DFT results

When CdZn2Te3 (P3m1) (uniaxial [1-100] strain of +2%) is calculated with PBE (remark: without LO-TO splitting), the highest phonon wavenumber at q = 0 (without LO–TO splitting) is 176 cm-1.